First-principles data

One CH4 molecule in amorphous TiSi2O6 (at one cell's lowest site, centred 3.01 Å from the nearest atom of the undisturbed glass, closest contact H to O 2.42 Å) was studied in PBE0-D3(BJ) on r²SCAN+rVV10 geometries (remark: not checked against measurements; a learned potential made the glass), where its solution energy (relative to the free gas, negative if bound) equals -0.33 eV.
Vacancy-mediated migration of silver in CMo<sub>2</sub> (Pbcn) (on the Mo site, paired with a V_Mo, axes a < c < b) was studied in HSE06 on r²SCAN geometries (remark: not checked against measurements; a hybrid on so coarse a k-mesh is unreliable in a metal; activation energies built on it missed their lab check), where its migration barrier in all three dimensions equals 3.29 eV.
Within TASK on r²SCAN geometries, Pmc2₁ MgZnO<sub>2</sub> with an W-for-Mg substitution level of 3.12% (6.6×10²⁰ cm⁻³) (long-range-ordered alloy, q = 0 dopant with periodic images, r2SCAN lattice of the undoped host, site point group m, no SOC) (remark: not checked against measurements; another form is close in energy, and other methods may prefer it) is found to have an average energy of the spin-majority W d-derived level within the conduction band, referenced to the valence-band maximum of 4.91 eV, a minimum energy of the spin-majority W d level in the CB, measured from the valence band maximum of 4.76 eV, an E<sub>top</sub>(majority-spin W d, CB) − E<sub>VBM</sub> of 5.08 eV, a majority-channel occupation of the conduction-band W d level of 0.0 % and a percentage of the majority-spin W d level in the conduction band residing on W of 65 %.
An ordered monolayer of C6H6O (R-OH → RO* + H*, R = phenyl, H* on a surface anion) on clean RuO<sub>2</sub>(110) (grafting density 3.4 molecules/nm², 2 per simulation cell) was studied in BEEF-vdW on rev-vdW-DF2 geometries (remark: this kind of calculation missed its lab check; r2SCAN+rVV10's magnetism here may be an artefact; such changes were mostly too negative; without spin, though the layer may be magnetic), where its ΔΦ equals -0.79 eV.
Within HSE06 at r²SCAN's lattice, a silicon–silicon defect pair (Si<sub>Hf</sub>–Si<sub>Hf</sub>) in HfO<sub>4</sub>Zr (Pc) (polar orthorhombic phase, Hf and Zr in alternate (001) planes, charge 0, C1 symmetry, local vibrational mode: the highest of 3 found about its light atoms, mostly of atoms other than the defect's Si and Si) (remark: its lab check passed, but had no case like this; may lie within the host's longitudinal optical band) is found to have a harmonic vibrational frequency (96-site supercell, single k-point) of 833 1/cm.
An O atom (neighbours Zn at 1.89 Å (which has 3 O), Zn at 1.98 Å (4 O), Zn at 2.13 Å (4 O), Zn at 2.15 Å (4 O); 1.61 Å from the defect) at an O vacancy (charge +2; the missing O was bonded to 4 Zn; nearest metals Zn at 1.9 Å, Zn at 1.9 Å, Zn at 2.1 Å, Zn at 2.3 Å and Zn at 3.4 Å) in amorphous In-Zn oxide (In:Zn = 1:5) (1 eV broadening, energy scale calibrated to ZnO's measured peak) was studied in r²SCAN with half a core hole (remark: not checked against measurements; a learned potential made the glass; includes a lasting rearrangement of the glass), where its O K-edge XANES peak height (absolute cross section, peak 1 of 3) equals 1.18 Mb, its oxygen K-edge photoabsorption cross section at peak 2 of 3 equals 0.58 Mb and its σ<sub>abs</sub> at the 3rd of 3 O K-edge peaks equals 0.47 Mb.
Within r²SCAN-D4/SMD//B3LYP-D4, the splitting of In(OH)F(H<sub>2</sub>O)-OIn(OH)<sub>2</sub>(H<sub>2</sub>O) (In<sub>2</sub>O<sub>3</sub> model cluster) at the In–O bond by H<sub>2</sub>O<sub>2</sub> (its O–O bond remaining unbroken) under aqueous conditions (3 extra explicit H2O, [etchant] = 1 M, incoming ligand coordinates to the metal first) (remark: this method missed its lab check; includes the metal's uptake of water; the metal may hold too few waters; forms with a further bridge, which can be much lower, were left out) is found to have a free energy of the pre-reaction complex with respect to the isolated reactants at 25 °C of -76.1 kJ/mol, a free energy of the In–O bond-forming transition state TS1 relative to the isolated reactants at 25 °C of -52.4 kJ/mol, a Gibbs energy with respect to the infinitely separated reactants of the intermediate with the bond intact and a new group other than water coordinated to the metal at 25 °C of -75.0 kJ/mol, a Gibbs energy at 25 °C of the second transition state, where the indium–oxygen bond breaks, referenced to infinitely separated reactants of -36.4 kJ/mol and a relative Gibbs energy of the post-reaction complex (25 °C, separated reactants as zero) of -50.3 kJ/mol.
A manganese–phosphorus defect pair (Mn<sub>Ga</sub>–P<sub>N</sub>) in wurtzite GaN (P6<sub>3</sub>mc) (charge +2, spin 1, about C3v symmetry, nucleus: Mn with 3 N at 1.80 Å and 1 P at 2.16 Å, part of the defect and with the most spin) was studied in PBEsol on HSE06 geometries (remark: not checked against measurements), where its C<sub>Q</sub>(⁵⁵Mn) equals 8.76 MHz.
The band of the bend of OH bonded to two Zn (mixed with the bend of OH bonded to Ga; bend of OH bonded to Al and In; the higher in wavenumber of 2 such; one mode per cell) at the reacting site before the step O-H* + O-AlCl2* → (O)2AlCl* + HCl (earlier: AlCl3 monomer binds at O-H and loses Cl as HCl) on a-InGaZnO<sub>4</sub> surface at a coverage of 6.9 OH/nm² (in-plane cell area of 1.2 nm²) was studied in DFT (PBEsol) (remark: not checked against measurements; one small patch, and a learned potential made the glass; other bonds also changed, which the equation doesn't show; rough, from few k-points), where its total in-plane IR intensity per cell (both components added) equals 310 km/mol.
A surface Hf atom (bonded to 5 O, and to 2 F of the adsorbate; 1.1 Å below the adsorbate-free surface's top heavy atom) beside reacted NF3 (split into N (on O) and 3 × F (on Hf)) on bare m-HfO<sub>2</sub>(001) surface (θ = 0.95 nm⁻²) was studied in HSE06 ΔSCF on r²SCAN+rVV10 geometries (remark: its lab check passed, but had no case like this; the surface is metastable, as it has a lower form; other products may be lower; less sure for a transition metal in a compound), where its Hf 4f7/2 relative binding energy (substrate line set to zero) equals 0.43 eV.
Within HSE06 ΔSCF, an O atom (bonded to 3 Si at 1.83 to 1.85 Å; 4.0 Å from the defect's centre; 1.3 Å into the 4H-SiC from the interface) at interstitial C (charge +2; 1.6 Å into the amorphous SiO2 from the interface) in a stack of SiO<sub>2</sub> film on (1-100)-oriented 4H-SiC (remark: atoms' shifts narrowly missed their lab check; one small model of the interface; includes a wider rearrangement of the stack; atoms move off their sites; includes this model's interface dipole) is found to have a core-level shift (CLS) of O 1s from its mean binding energy inside the pristine (defect-free) amorphous SiO<sub>2</sub> of 1.89 eV.
A tin-for-titanium substitution in rutile (O<sub>2</sub>Ti) was studied in DD-RSH-CAM (remark: this charge state isn't settled), where its nearest-neighbour Sn–O distance, charge state +2 equals 1.93 Å and its tin displacement from the lattice site in the +2 charge state equals 0.29 Å.
Within DFT (PBEsol), a single Co adatom on the Ru(0001) surface whose outermost layer is one-quarter Bi (remark: not checked against measurements; the adatom is metastable, as it's lower once it enters or rearranges the surface; the clean slab's structure differs between functionals; the added element's arrangement is assumed) is found to have an E<sub>a</sub> for hopping along the fast-diffusion direction of 0.953 eV and an adatom–substrate atom exchange barrier of 0.755 eV.
A zinc–cobalt defect pair (Zn<sub>Si</sub>–Co<sub>i</sub>) in c-Si (charge 0, spin 1/2, about Cs symmetry, nucleus: Si with 4 Si at 2.33 to 2.39 Å and 1 Co at 2.46 Å, 2.46 Å from the atom with the most spin) was studied in hybrid DFT (HSE06) (remark: the ground state is unsure; may be spin-contaminated; the isotropic part lacks core polarization), where its ²⁹Si HFC A<sub>xx</sub> (principal value of smallest magnitude) equals -16.6 MHz, its middle principal silicon-29 HFC value by magnitude equals -24.1 MHz and its ²⁹Si A-tensor eigenvalue of greatest magnitude equals -24.7 MHz.
Within r²SCAN with HSE06 band edges, iron in an interstitial position in O<sub>3</sub>W (P2<sub>1</sub>/c) (remark: a lower state may be missing; less sure for a partly filled d or f shell; an unsure finite-size correction; a charge may not be stable; the host's gap is unsure) is found to have a charge-state transition level (5+/4+) referenced to the VBM of 0.80 eV and a charge-state transition level (5+/4+) under the CBM of 2.30 eV.
Within RPBE + harmonic transition-state theory on rescaled rev-vdW-DF2 geometries and vibrations, inward diffusion of N at the Si-terminated MnP-type RhSi(011) surface (cell axes with b < a < c, weakest-bound atom of 5.1 N/nm² adsorbed (4 per cell), the other adatoms kept on the surface, from the most stable surface site into the most stable site within the top 2.15 Å) (remark: not checked against measurements; metastable, as a structure with another adatom moved lies lower; the saddle leads to a state with another adatom moved) is found to have a log₁₀(k/s⁻¹) at 200 °C of -4.6, a log₁₀(k/s⁻¹) at 300 °C of -1.5 and a log₁₀(k/s⁻¹) at 400 °C of 0.6.